DFT results

Crystal & System & Theory & Remark & Solute segregation energy with respect to the most stable solute site in bulk Ru (negative for attraction) [eV] \\
\hline
S interstitial at the asymmetric 70° (10 -6 -4 1)/(8 -6 -2 -9) grain boundary in hcp Ru & number 3 of 76 candidate sites, most stable first, ranked by a machine-learned force field, solute areal density 0.99 nm⁻² & PBEsol & not checked against measurements & -2.79 \\